First-principles data

At the rev-vdW-DF2 level, (CH3)2NNH2* dissociation into N(CH3)2* and NH2* on F-precovered Mo(110) (10.7 F/nm²) (slab cell with a surface area of 1.12 nm²) (remark: this method missed its lab check on clean surfaces' barriers; the layer has a lower arrangement that the search missed; the layer rearranges into a higher form than its reference, and a lower one may exist) shows a transition-state energy relative to that on the clean surface, both referenced to the gas phase of -0.02 eV.